Calculated properties

With revPBE+D3(BJ), we obtain for S1 Se1 Te1 Zn3 [Cm, #8] (-2.4% uniaxial strain along [010]) a strain energy of 2.786 meV per atom and an applied uniaxial stress (σ > 0 for tension) of -1.627 GPa. With PET-OMat-S (machine-learned potential), we obtain for Co6 Ta1 W1 [P-6m2, #187] (+1.5% biaxial strain in the (11-20) plane) a strain energy of 7.219 meV per atom and an average in-plane stress (σ_xx + σ_yy)/2 (tensile > 0) of 6.409 GPa.